DFT results

[DFT-HSE06] monoclinic Ga2O3, carbon-for-oxygen substitution, charge +3, spin 1/2, on the O site with 3 Ga at a mean 1.91 Å, about C1 symmetry, nucleus: Ga with 5 O at 1.88 to 2.04 Å, 2.48 Å from the atom with the most spin (remark: this charge is never the stable one; the isotropic part lacks core polarization): A_iso(⁶⁹Ga) = -31.7 MHz, axial hyperfine coupling constant b of ⁶⁹Ga (with A∥ = a + 2b) = 7.31 MHz
[DFT-r2SCAN] Ti at the coincidence interface of Rh(111) with Ta-terminated WC-type TaN(0001), substituting on the most compressed Rh site, one solute atom per 1.00 nm², matched at 16:13 surface cells, rotated by 13.9°, TaN strained by 1.5% and 1.5% (remark: not checked against measurements; an idealized interface, with no sites tried inside the TaN): energy of the segregated solute minus that of the solute on a substitutional site in bulk Rh = 0.29 eV
[r2SCAN ΔSCF on r2SCAN+rVV10 geometries] bare (-111) surface of monoclinic HfO2, Cl atom (bonded to 3 Hf of the surface) of the adsorbed product of the step HfCl3* → HfCl2* + Cl* (earlier: HfCl4 dissociates at its bond to Cl), surface coverage 0.76 nm⁻² (remark: its lab check passed, but had no case like this; the product may have lower forms): Cl 2p3/2 XPS peak position on a binding-energy scale zeroed at the adsorbate-free surface's vacuum level and calibrated with one measured line = 203.78 eV
[r2SCAN+rVV10] single Ru adatom on Ta(110) with 0.25 ML Sn substituted into the top layer (remark: this method missed its lab check on metal adatoms; the added element's arrangement is assumed): adsorption energy relative to the free atom (negative = bound) = -6.198 eV
[CCSD(T) with measured sublimation enthalpies] the reaction RuH2(PF3)4(g) + 1/4 (CH3)3CNH2(g) → Ru(s) + 4 PF3(g) + CH4(g) + 1/4 NH3(g): reaction enthalpy ΔH at T = 298 K = 1.72 eV
[LAK ΔSCF on r2SCAN geometries] amorphous InGaZnO4 (a-InGaZnO4), In atom (with a share of the trapped electrons; neighbours O at 2.14, 2.17, 2.19, 2.21 and 2.24 Å; nearest metal Ga at 2.74 Å; 4.63 Å from the defect) at interstitial H (charge -1; as a hydroxyl; nearest metals Ga at 2.5 Å, Ga at 2.7 Å, In at 2.8 Å, Ga at 3.2 Å and Zn at 3.2 Å) (remark: not checked against measurements; a learned potential made the glass; it may ionize in a larger cell; metals trap two of the electrons, and in HSE06 such forms are almost never as stable as charge +1; includes a lasting rearrangement of the glass; without the cell's charged background, about 0.2 eV higher per unit of positive charge): In 3d BE shift vs. mean In BE of the defect-free film = -0.61 eV
[ωB97M-V/SMD//B3LYP-D4] HF-assisted oxidation by H2O2 in water of the Ge-Si bond in a Ge(SiH3)(OH)2-SiH3 cluster representing SiGe, 3 additional explicit water molecules, 1 M preassociated etchant, stepwise oxidation (remark: this method missed its lab check): Gibbs energy of the third intermediate relative to the separated reactants (with the bond broken and nothing in its place, 25 °C) = 0.6 kJ/mol, Gibbs energy of the fourth intermediate relative to the separated reactants (with the bond broken and nothing in its place, 25 °C) = 3.8 kJ/mol, Gibbs energy of the fifth transition state relative to the separated reactants (Ge-O forms and O-O breaks, 25 °C) = 49.7 kJ/mol, Gibbs energy ΔG of the post-reactive complex relative to the reactants at infinite separation (25 °C) = -446.3 kJ/mol
[DFT-HSE06] near-interfacial In DB backed by one O and two P in the HfO2/InP(001) heterostructure (In-terminated substrate), 0.9 Å into the InP from interface 2, the lower cation-terminated (001) face of InP against HfO2, total charge 0, reaction: In• + H2 → In-H + H (remark: one path at one site in one model; the dangling bond's spin starts on another atom; the released atom ends up bonded, not free; not checked against measurements): EIS − E(DB⁰) − E(H2, gas) = -0.03 eV, saddle-point energy relative to the neutral dangling bond and H2 at infinite separation = 1.83 eV, relative energy of the final state (zero: separated neutral dangling bond and H2 gas molecule) = 1.21 eV, reaction energy from isolated reactants to isolated products = 2.00 eV